We ran rev-vdW-DF2//r2SCAN+rVV10 on F2 adsorbed on chlorinated monoclinic HfO2(-111), with 2.3 terminal Cl and 6.9 bridging Cl per nm² (coverage 0.76 per nm², reacted: split into 2 × F (on Hf), 1 F-F bond opened) (remark: not checked against measurements; other products may be lower) and found that its reactive chemisorption energy, gas-phase reference (negative = exothermic) is -4.82 eV.
We ran scalar-relativistic r2SCAN on an isolated neutral Cd–Cs atom pair (lowest electronic state found) and found that its E(HOMO) at a distance of 3.75 Å is -2.29 eV.
When gaseous CF2ICF2I (name: tetrafluoro-1,2-diiodoethane) is calculated with ωB97X-D3(BJ), the zero-point energy is 0.646 eV, the harmonic wavenumber of the lowest-frequency vibration is 52 cm^-1 and the maximum harmonic wavenumber ν̃_max is 1269 cm^-1.
When As on Si's site next to Ge on Si's site in α-quartz SiO2 in P3221 (charge -1, atom: O with 1 Ge at 1.72 Å and 1 As at 1.82 Å, 1.7 Å from the defect) is calculated with HSE06 ΔSCF on r2SCAN geometries (remark: such values missed their lab check), the O 1s core-level shift (CLS) referenced to the ideal bulk crystal is -2.04 eV.
We ran ωB97M-V//r2SCAN+rVV10 on GaEt3 adsorbed on fluorinated wurtzite ZnO(10-10), with 11.9 F per nm² (coverage 0.75 per nm², intact) (remark: not checked against measurements; partly dissociated, with a bond stretched by over 18%; the surface is metastable, as it has a lower form; at best metastable, as a reacted form is lower in r2SCAN+rVV10; a bond of the surface opens) and found that its E_ads (negative for stable adsorption) is -1.20 eV.
We ran DFT-r2SCAN on an In atom (with a share of the trapped electrons; neighbours O at 2.22, 2.30, 2.31 and 2.42 Å; nearest metal Ga at 2.57 Å; 2.07 Å from the defect) at an O vacancy holding one H (charge -1; as H on metal; the missing O was bonded to 2 In, 1 Ga and 1 Zn; nearest metals Ga at 1.9 Å, Zn at 1.9 Å, In at 2.1 Å, In at 2.3 Å and In at 3.7 Å) in amorphous In-Ga-Zn-O (In:Ga:Zn = 3:1:2) (remark: such values missed their lab check, which had only other elements; a learned potential made the glass; metals trap two of the electrons, and in HSE06 such forms are almost never as stable as charge +1) and found that its ¹¹⁵In quadrupolar coupling constant C_Q is -296 MHz and its asymmetry parameter η of the electric field gradient tensor is 0.38.
When Fe on Al's site in wurtzite AlN in P63mc (charge -1, 4 unpaired electrons, no free-carrier scattering, 1e20 defects/cm³, 300 K, relaxation-time approximation) is calculated with r2SCAN + T-matrix and Boltzmann transport (remark: this method missed its lab check on dopants that give free carriers; the defect's scattering is probably a little low; leaves out scattering by the defect's spin or reorientation), the ν at 50% cumulative κL is 3.3 THz and the phonon MFP at 50% thermal conductivity accumulation is 160 nm.
We ran B2GP-PLYP-D3(BJ)//ωB97X-D3(BJ) on the gas-phase dissociative ionization e⁻ + BMe2(AsH3) → BMe(AsH3)⁺ + CH3 + 2 e⁻ (remark: not checked against measurements; the neutral has a lower form) and found that its 0 K thermochemical threshold energy is 9.97 eV.
We ran optB88-vdW//rev-vdW-DF2 on the H-transfer step from adsorbed CH3CH(CH3)OH to the Ni(111) surface, CH3CH(CH3)OH* → CH3CH(CH2)OH* + H* (remark: the same calculation in rev-vdW-DF2 missed its lab check) and found that its barrier height from the adsorbed reactant to the transition state is 0.91 eV and its apparent activation barrier, referenced to the gas-phase reactant is 0.10 eV.
When interstitial H in amorphous In-Ga-Zn oxide (In:Ga:Zn = 2:1:2) (161-atom sample no. 6) is calculated with HSE06 + transition-state theory with r2SCAN prefactors (remark: a learned potential made the glass; the activation energy is too high, to judge by measurements), the common logarithm of the defect's diffusion coefficient in cm² s⁻¹, charge state +1, 100 °C is -19.5, the common logarithm of the defect's diffusion coefficient in cm² s⁻¹, charge state +1, 200 °C is -15.7, the common logarithm of the defect's diffusion coefficient in cm² s⁻¹, charge state +1, 300 °C is -13.2 and the common logarithm of the defect's diffusion coefficient in cm² s⁻¹, charge state +1, 400 °C is -11.5.
When the reaction Rh(acac)2* → Rh(CH3C(O)CHC(CH2)O)(acac)* + H* on Si-terminated MnP-type RhSi(011) (axes b < a < c) (acac: acetylacetonate) is calculated with harmonic transition-state theory on r2SCAN+rVV10//rev-vdW-DF2 (remark: the same calculation in rev-vdW-DF2 missed its lab check on barriers), the log10(kf/s⁻¹) at 200 °C is 5.5, the log10(kf/s⁻¹) at 300 °C is 6.6, the log10(kf/s⁻¹) at 400 °C is 7.4 and the lg(k_rev/s⁻¹) at 300 °C, site-normalised, unit coverages is 10.0.
When the gas-phase dissociative electron attachment e⁻ + SiCl2(NiPr2) → SiCl2⁻ + NiPr2 is calculated with ωB97M-V//ωB97X-D3(BJ) (remark: not checked against measurements), the 0 K thermochemical threshold energy is 0.96 eV.
When a Mo atom (in C5MoO5; bonded to 3 C and 2 O, and to 3 Ir of the surface) of reacted Mo(CO)6 (split into C5MoO5 (on Ir and O) and CO (on Ir)) on Ir(111), with a quarter layer of O in fcc hollows (2×2) (coverage 0.98 per nm²) is calculated with r2SCAN+rVV10 (remark: other products may be lower), the z coordinate relative to the highest non-hydrogen atom of the slab without adsorbate is 1.2 Å.
When ML NbOBr2 (structure type: NbOI2) (at +4% biaxial strain, relaxed from a polar start) is calculated with DFT-r2SCAN (remark: not checked against measurements), the 2D stress along the metal-oxygen chain axis (positive if tensile) is 2.95 N/m and the 2D stress along the halogen-bridged axis (positive if tensile) is 2.77 N/m.
When the gas-phase reaction As(vinyl)3 → As(vinyl)2 + vinyl is calculated with a collision-limit estimate on ωB97M(2)//PBE0-D3(BJ) (remark: not checked against measurements), the maximum possible log10 k∞ at 200 °C, k∞ in s⁻¹ is -13.1, the maximum possible log10 k∞ at 300 °C, k∞ in s⁻¹ is -7.5 and the maximum possible log10 k∞ at 400 °C, k∞ in s⁻¹ is -3.6.
We ran ωB97M-V//ωB97X-D3(BJ) on the gas-phase ion-pair formation e⁻ + W(CO)2(PH3) → W(CO)2⁻ + PH3⁺ + e⁻ (remark: not checked against measurements; spin-contaminated) and found that its 0 K thermochemical threshold energy is 10.14 eV.
When the gas-phase ion-pair dissociation e⁻ + FeO2 → FeO⁺ + O⁻ + e⁻ is calculated with CCSD(T)//ωB97X-D3(BJ) (remark: not checked against measurements; some of this molecule's thresholds have a large triples correction; a ground state's spin is unsure), the 0 K thermochemical threshold energy is 11.42 eV.
We ran CCSD(T)//ωB97X-D3(BJ) on WO2(OH)2 → WO(OH)2 + O (gas phase) (remark: not checked against measurements) and found that its D_0 is 6.98 eV.
When slip by 1/3[-1-123] on the (11-22) plane in gallium(III) arsenide in P6_3mc (between atomic planes 1.28 Å apart) is calculated with DFT-r2SCAN (remark: not checked against measurements), the unstable stacking fault energy γ_usf with in-plane relaxation also allowed is 1693 mJ/m² and the fractional slip displacement at the energy maximum, with lateral as well as normal relaxation is 0.75.
We ran DFT-r2SCAN on an O atom (bonded to 2 In and 2 Zn; 3.82 Å from the defect) at interstitial H (charge -1; as a hydroxyl; nearest metals In at 2.6 Å, In at 2.8 Å, Zn at 2.8 Å, In at 2.9 Å and Zn at 3.0 Å) in amorphous In-Ga-Zn-O (In:Ga:Zn = 4:2:3) (remark: such values missed their lab check; a learned potential made the glass; it may ionize in a larger cell; metals trap two of the electrons, and in HSE06 such forms are almost never as stable as charge +1) and found that its nuclear quadrupole coupling constant C_Q of ¹⁷O is 2.72 MHz and its asymmetry parameter η of the electric field gradient tensor is 0.48.
We ran r2SCAN+rVV10 on the band of the symmetric C-H stretch of CH2 bonded to C and S (one mode per cell) at the reacting site after the step EtSH → SEt* + H* (EtSH dissociates at a bond to H) on clean Cu(111) surface (0.9 nm² cell) (remark: not checked against measurements; the product may have lower forms) and found that its IR intensity per cell from the dynamic dipole normal to the surface is 0.0 km/mol.
When an ordered monolayer of the thiol C11H25NS (R-SH → RS* + ½ H2, R = 11-aminoundecyl) on bare Ru(0001) surface is calculated with rev-vdW-DF2 (remark: not checked against measurements; a small difference, which magnifies errors), the reaction energy per additional molecule as coverage goes from 3.97 to 4.54 nm⁻² (negative if favourable) is -3.0 eV and the reaction energy per additional molecule as coverage goes from 4.54 to 5.29 nm⁻² (negative if favourable) is -2.8 eV.
We ran DFT-r2SCAN on interstitial O next to interstitial O in InGaZnO4 in P2/m (Ga and Zn ordered in rows, charge -2, on the O site with 2 Ga at 1.89 to 1.90 Å and 2 Zn at 1.99 to 2.34 Å) and found that its Bader charge on a single O atom at 1.3 Å from the defect centre, the lower of 2 distinct values there is -1.30 e, its net Bader charge of one oxygen atom located 1.3 Å from the center of the defect, for the higher-valued of 2 kinds of site there is -0.73 e, its net atomic charge from Bader analysis for one Ga atom 1.3 Å from the center of the defect is 1.93 e, its net atomic charge from Bader analysis for one O atom 1.7 Å from the center of the defect is -0.72 e, its net atomic charge from Bader analysis for one Ga atom 2.0 Å from the center of the defect is 1.96 e and its net atomic charge from Bader analysis for one O atom 2.6 Å from the center of the defect is -1.29 e.
When the Hg_Ga defect in wurtzite gallium(III) nitride in P6_3mc (charge -1, no free-carrier scattering, averaged over directions) is calculated with r2SCAN + T-matrix and Boltzmann transport (remark: this method missed its lab check on dopants that give free carriers; the defect's scattering is probably a little low), the κL at 300 K with 1 × 10¹⁷ defects/cm³ is 238 W/mK, the κph (T = 300 K, n_def = 1 × 10¹⁸ cm⁻³) is 225 W/mK, the κL at 300 K with 1 × 10¹⁹ defects/cm³ is 182 W/mK, the κL at 300 K with 1 × 10²⁰ defects/cm³ is 91.9 W/mK and the phononic thermal conductivity at 300 K with 1 × 10²¹ defects per cubic centimetre is 27.6 W/mK.
When a Cl atom (bonded to Hf, and to Ni of the surface; one of 2 alike) of intact adsorbed HfCl4 on clean NiSi(010) surface (indexed in Pnma with b as the shortest axis) (coverage 0.89 per nm²) is calculated with r2SCAN on r2SCAN+rVV10 geometries (remark: the thin slab distorts; the surface is metastable, as it has a lower form), the ground-state Bader charge of Cl is -0.61 e, the Cl Bader charge (core-hole state, incl. hole charge) is -0.02 e and the adsorbate Bader electron gain in the core-hole state (overstates charge transfer) is 0.57.
When the gas-phase ion-pair formation e⁻ + GaH2(OH) → GaH(OH)⁺ + H⁻ + e⁻ is calculated with B2GP-PLYP-D3(BJ)//ωB97X-D3(BJ) (remark: not checked against measurements), the 0 K thermochemical threshold energy is 10.00 eV.
When a cubic MgO (100) slab model (rock salt, Fm-3m, 8 cation layers, no substrate) (at -2% biaxial strain, bare) is calculated with HSE06 on r2SCAN+rVV10 geometries (remark: not checked against measurements), the surface energy per unit area (mean of both faces, relative to the equally strained crystal) is 0.87 J/m^2, the energy relative to the bulk rock salt (Fm-3m) phase without strain is 137.7 meV per cation, the energy of the equally strained crystal that it was cut from relative to the bulk rock salt (Fm-3m) phase without strain is 22.9 meV per cation and the absolute vacuum-level difference between the two surfaces is 0.00 eV.
We ran optB88-vdW//rev-vdW-DF2 on CH3 adlayer on the Al-terminated θ-CuAl2(001) surface (1.46 nm² cell) (remark: not checked against measurements; the surface itself rearranges) and found that its adsorption energy per adsorbate averaged over the adlayer, 4.1 per square nanometre, negative if bound is -2.31 eV, its adsorption energy per adsorbate averaged over the adlayer, 6.8 per square nanometre, negative if bound is -2.28 eV and its adsorption energy per adsorbate averaged over the adlayer, 8.9 per square nanometre, negative if bound is -2.13 eV.
When polar orthorhombic (Pca21) Hf0.5Zr0.5O2 with Ge on 6.25% of the cation sites ((111) film at +2% biaxial strain, one quasi-random Hf15Zr15Ge2O64 cell, uniform polarization reversal through the tetragonal structure) is calculated with DFT (LDA) (remark: the same calculation in r2SCAN+rVV10 missed its lab check; the tetragonal structure is distorted; real films switch at far lower fields), the intrinsic coercive field for forward switching, from the steepest slope of the energy path is 10.1 MV/cm and the intrinsic coercive field from the maximum slope of the switching path, backward is 6.7 MV/cm.
We ran r2SCAN+rVV10 on the reaction Al* + F* + CH3COOH(g) → Al(CH3COO)* + HF(g) at a top Al atom (originally bonded to 3 O and 3 F) on fluorinated α-Al2O3(0001), with 15.3 F per nm² (1.37 nm² cell) (remark: not checked against measurements) and found that its reaction energy of the ligand's uptake is 0.68 eV.
We ran ωB97X-D3(BJ) on gaseous TeO2F2⁻ (doublet, anion of: difluorodioxotellurium) and found that its center–ligand internuclear distance R(Te–O) is 1.792 Å, its center–ligand internuclear distance R(Te–F) is 2.006 Å, its F–Te–F angle is 149 deg, its θ(F–Te–O) is 98 deg and its O–Te–O angle is 115 deg.
When tricarbonyl(trimethylenemethane)ruthenium adsorbed on a full inhibitor layer of butanal (bound by butanal → C4H7O* + ½ H2; 4.0 per nm²), less one molecule per cell, on bare W(110) (1.48 nm² cell) is calculated with r2SCAN+rVV10 (remark: it binds more strongly between the inhibitors), the shortest distance from the molecule's O to the surface's W is 2.30 Å, the height of the precursor's Ru relative to the undisturbed layer's topmost non-H atom is 0.5 Å and the net QTAIM (Bader) charge of the adsorbed species is -0.09 e.